Calculated properties

Crystal & Symmetry & System & Method & Density of states within about 0.4 eV of the Fermi level [states/eV per atom] & Energy relative to the unstrained cell [meV/atom] & Mean in-plane stress, positive in tension [GPa] \\
\hline
CsW2O6 & Fd-3m & under biaxial strain of +1% in the (001) plane & DFT-PBE & 0.505 & 2.090 & 2.333 \\